Simulation summary

Q: What does LAK give for Sc on Al's site in a stack of amorphous Al2O3 between Mo(110) electrodes with 6.2 more O per nm² (2.4 Å from the electrode's outer plane at interface 1, at a site bonded to 5 O, 8.9×10¹³ per cm²) (remark: one site in one model)?
A: The number of electrons donated to the metal gate by the defect, Bader partitioning is 0.02 and the Bader charge of the Sc atom is 2.05 e.